Calculated properties

DFT (r2SCAN) run on interstitial H in amorphous In-Ga-Zn oxide (In:Ga:Zn = 2:1:3), charge +1, as a hydroxyl whose O is bonded to Ga at 2.02 Å, Zn at 2.08 Å, with the next O 1.84 Å from H (remark: a learned potential made the glass; this method's wavenumbers just missed their lab check) finished: O-H stretching vibration wavenumber without anharmonic correction = 3288 cm-1, bond length d(O-H) = 0.987 Å, Bader charge of the hydrogen atom = 0.59 e
DFT (PBEsol) run on α-quartz SiO2(10-10) with 7.6 vicinal silanols per nm², band of the Si-O stretch of OH bonded to Si (mixed with the motion of the slab's own bonds; the lower in wavenumber of 2 such; 5 modes per cell), slab model with a cell area of 1.3 nm² (remark: such values missed their lab check in r2SCAN+rVV10) finished: intensity-weighted band centre (harmonic) = 888 cm-1